Simulation summary

When Cs2HgO2 (I4/mmm) is calculated with r2SCAN and r2SCAN+rVV10, the low-frequency dielectric constant is 7.3.
We ran r²SCAN on AgAl5S8 (F-43m) and found that its low-frequency dielectric constant is 10.9.
We ran r²SCAN on zeolite Li-ABW (LiAlSiO4·H2O) and found that its low-frequency dielectric constant is 6.0.
We ran r²SCAN on orthorhombic Ca3(BO3)2 (No. 58) and found that its low-frequency dielectric constant is 7.9.
When monoclinic LiPr2OsO6 (No. 14) is calculated with r2SCAN and HSE06, the low-frequency dielectric constant is 18.6.
We ran PBEsol on rhombohedral Gd3ScO6 (No. 148) and found that its low-frequency dielectric constant is 15.3.
When triclinic MgMoO4·H2O (No. 2) is calculated with r²SCAN, the low-frequency dielectric constant is 6.3.
When orthorhombic AlSiP3 (No. 62) is calculated with r²SCAN, the low-frequency dielectric constant is 17.4.
We ran r2SCAN and r2SCAN+rVV10 on monoclinic ZnN2H4Te (No. 4) and found that its low-frequency dielectric constant is 6.1.
When cubic TiAuGa (No. 216) is calculated with r²SCAN, the low-frequency dielectric constant is 26.0.
We ran r2SCAN and r2SCAN+rVV10 on orthorhombic Ba2MgSb2 (No. 72) and found that its low-frequency dielectric constant is 17.6.
When lithiowodginite (LiTa3O8) is calculated with r²SCAN, the low-frequency dielectric constant is 26.7.
When rhombohedral Sr6P3N (No. 148) is calculated with r2SCAN and r2SCAN+rVV10, the low-frequency dielectric constant is 12.1.
We ran r2SCAN and r2SCAN+rVV10 on tetragonal Sr2OSe (No. 129) and found that its low-frequency dielectric constant is 14.0.
We ran r2SCAN and HSE06 on monoclinic TlCuAsO4 (No. 15) and found that its low-frequency dielectric constant is 9.1.
We ran r2SCAN and r2SCAN+rVV10 on orthorhombic Ba2GeTe4 (No. 40) and found that its low-frequency dielectric constant is 12.1.